formula; space group; theory; result
Ca2LaY; P4mm; r2SCAN; ΔH_f 0.05 eV per atom
Ba2MgAg2; P4/mbm; r2SCAN; "perceptual lightness L* 78; color coordinate a* 9; CIELAB b* 6; colour coordinate C* (CIELAB) 11"
ZnIn14Sn; P4/mmm; r2SCAN; "hyperbolic bandwidth 0.00 eV; average interband ε₂ between 800 and 2500 nm 45"
Sc2MgIn5; Amm2; r2SCAN; "unscreened plasma frequency 4.25 eV; Fermi velocity v_F (rms) 6.00 ×10⁵ m/s; resistivity–mean free path product (ρλ) 17.5 ×10⁻¹⁶ Ω m²; minimum plasma frequency 4.05 eV; highest plasma frequency ω_p in any direction 4.39 eV; resistivity × MFP along the best axis 16.7 ×10⁻¹⁶ Ω m²"
K3Hg4; Immm; r2SCAN; "R(450 nm) 26 %; R(550 nm) 24 %; R(633 nm) 42 %; R(650 nm) 47 %"
Rb4NaMn3Br12; Im-3m; r2SCAN+U+rVV10; "mean Bader charge on rubidium atoms 0.88 e; mean Bader charge on sodium atoms 0.86 e; mean Bader charge on manganese atoms 1.40 e; mean Bader charge on bromine atoms -0.71 e"
RbTl2F3; Pmc2_1; r2SCAN+rVV10; "m*_h,a 1.3 m0; c-axis hole effective mass 1.6 m0; hole effective mass along the b axis 6.7 m0"
KBaSbS4; P21/m; r2SCAN+rVV10; "first-neighbor distance r(Sb–S) 2.32 angstrom; first-neighbor distance r(Ba–S) 3.16 angstrom; first-neighbor distance r(K–S) 3.22 angstrom"
CuAuSb3; P-6c2; r2SCAN; "R(450 nm) 66 %; R(550 nm) 76 %; R(633 nm) 79 %; R(650 nm) 80 %"
La6Ir3Ag; P2_1/m; r2SCAN; "orbital-resolved DOS at E_F for La 5d (eV⁻¹ per La atom) 0.71; orbital-resolved DOS at E_F for La 4f (eV⁻¹ per La atom) 0.067; orbital-resolved DOS at E_F for Ir 5d (eV⁻¹ per Ir atom) 0.11; orbital-resolved DOS at E_F for Ag 4d (eV⁻¹ per Ag atom) 0.028"
Ba13Au2; P-1; r2SCAN; ΔH_f -0.23 eV per atom
RbGdO2; R-3m; r2SCAN; "EFG V_zz (Rb) -11.6 ×10²¹ V/m²; asymmetry parameter of the electric field gradient at Rb 0.00; modulus of the rubidium nuclear quadrupole coupling e²Qq/h 37.5 MHz; highest-frequency Rb NQR line 18.8 MHz; EFG V_zz (Gd) 18.9 ×10²¹ V/m²; asymmetry parameter of the electric field gradient at Gd 0.00"